Calculated properties

cubic C4 Ta3 W1 (space group Pm-3m)
functional: r2SCAN
remark: doubtful: the cell and its end members may not have kept one structure
TaC–WC mixing energy (Fm-3m endmembers as reference): 8.679 meV per atom

cubic C4 Ta1 W3 (space group Pm-3m)
functional: r2SCAN
remark: doubtful: the cell and its end members may not have kept one structure
TaC–WC mixing energy (Fm-3m endmembers as reference): -13.52 meV per atom